Compound & Symmetry & Case & Theory & Remark & Result \\
\hline
Ga4InAg3Sr2 & P-4m2 & neutral vacancy on the strontium sublattice (VSr), 30-atom host supercell & rev-vdW-DF2 & - & density of states within about 0.4 eV of the Fermi level 0.486 states/eV per atom \\
Al2In3PSb4 & Cm & (010) slab, 8.8 Å thin film & DFT (LDA) & doubtful: it includes the strain energy of another functional's geometry & surface energy 0.59 J/m2 \\